Crystal; Space group; Method; Mean interatomic distance between phosphorus and its 5 nearest neighbouring atoms [Å]
Li₄Ba₂AsP₃; Amm2, #38; PBEsol; 2.545